{"formula": "AgGeO3", "sg": "Pmma", "xc": "r2SCAN+rVV10", "n(Ag 4d) per atom summed over filled states": 9.4, "occupied Ag 4d band center relative to the valence band maximum [eV]": -3.23, "n(Ge 4s) per atom summed over filled states": 0.6, "occupied Ge 4s band center relative to the valence band maximum [eV]": -8.55, "n(Ge 4p) per atom summed over filled states": 1.0, "occupied Ge 4p band center relative to the valence band maximum [eV]": -5.37}
{"formula": "Al1 Ca1 I1 O6", "sg": "No. 163", "xc": "r2SCAN shifted to the HSE06 gap", "ordinary-ray index of refraction at a wavelength of 589 nm": 1.82, "index of refraction for c-polarized light (589 nm)": 1.76}
{"formula": "B3 Eu1 Li1 S6", "sg": "No. 9", "xc": "r²SCAN", "spontaneous magnetization [T]": 0.36}
{"formula": "Mo1 Ru2 V3", "sg": "No. 123", "xc": "r²SCAN", "interband imaginary permittivity ε″ at 0.5 eV": 86, "interband imaginary permittivity ε″ at 0.75 eV": 75, "interband imaginary permittivity ε″ at 1 eV": 62, "interband imaginary permittivity ε″ at 1.25 eV": 58, "interband imaginary permittivity ε″ at 1.5 eV": 40, "interband imaginary permittivity ε″ at 2 eV": 35}
{"formula": "Eu2 Ge1 Se4", "sg": "No. 4", "xc": "r2SCAN+rVV10", "bulk/shear modulus ratio": 1.74, "speed of sound (longitudinal) [km/s]": 3.26, "vt [km/s]": 1.86, "Debye sound velocity vD [km/s]": 2.07, "Debye temperature TD [K]": 204, "κph,min [W/m-K]": 0.43}
{"formula": "Cr1 Cu1 Sr1 Te3", "sg": "No. 11", "xc": "r2SCAN+rVV10", "magnitude of e²qQ/h at the Cu site [MHz]": 8.52, "highest nuclear quadrupole resonance frequency of copper [MHz]": 4.61, "Cr-site Vzz [×10²¹ V/m²]": -1.28, "quadrupole asymmetry parameter for chromium": 0.77, "magnitude of e²qQ/h at the Cr site [MHz]": 4.64, "highest nuclear quadrupole resonance frequency of chromium [MHz]": 2.53}
{"formula": "Ag8 Ca3 In1", "sg": "No. 160", "xc": "r²SCAN", "closest Ag–Ag contact distance [Å]": 2.79, "shortest Ca–Ag distance [Å]": 3.19, "shortest Ag–In distance [Å]": 3.24}
{"formula": "Ca3 P4 Pd2", "sg": "No. 12", "xc": "r²SCAN", "elastic modulus c11 [GPa]": 124, "elastic modulus c12 [GPa]": 58.4, "elastic modulus c13 [GPa]": 58.6, "elastic modulus c22 [GPa]": 174, "elastic modulus c23 [GPa]": 65.4, "elastic modulus c33 [GPa]": 143}
{"formula": "C8H24Cl2N4", "sg": "No. 14", "xc": "r2SCAN+rVV10", "elastic modulus c44 [GPa]": 6.6, "elastic modulus c55 [GPa]": 9.8, "elastic modulus c66 [GPa]": 5.8, "elastic modulus c15 [GPa]": -2.0, "elastic modulus c25 [GPa]": -3.4, "elastic modulus c35 [GPa]": -1.4}
{"formula": "Ba1 Mg1 Pt2 Sc1", "sg": "No. 119", "xc": "r²SCAN", "g(EF) [per eV per atom]": 0.44}
{"formula": "Co1 Ni2 V3", "sg": "No. 123", "xc": "r²SCAN", "average volume of vanadium atoms by Bader partitioning [Å³]": 10.1, "average volume of cobalt atoms by Bader partitioning [Å³]": 12.8, "average volume of nickel atoms by Bader partitioning [Å³]": 13.3}
{"formula": "As2 Ca1 Mg1 Sr1", "sg": "No. 36", "xc": "r2SCAN+rVV10", "average Bader charge of Sr [e]": 1.44, "average Bader charge of Ca [e]": 1.39, "average Bader charge of Mg [e]": 1.56, "average Bader charge of As [e]": -2.19}
{"formula": "C3 Hf1 N1 Zr3", "sg": "No. 160", "xc": "r²SCAN", "shortest Zr–C distance [Å]": 2.29, "shortest Hf–C distance [Å]": 2.31, "shortest Zr–N distance [Å]": 2.35}
{"formula": "K2WCl2F4", "sg": "C2/m", "xc": "r2SCAN+U", "mh* along b [m₀]": 12, "hole effective mass along the c axis [m₀]": 25}
{"formula": "Ca2CmNbO6", "sg": "No. 7", "xc": "r²SCAN", "ΔHf [eV atom⁻¹]": -3.31}
{"formula": "Ba1 O8 P2 Pu1", "sg": "No. 12", "xc": "r²SCAN", "Nv at room temperature [per cm³]": 6.8e+20, "separation of the two highest valence bands in the VBM spin channel [eV]": 0.17, "ΔE to VB top of opposite spin [eV]": 0.69}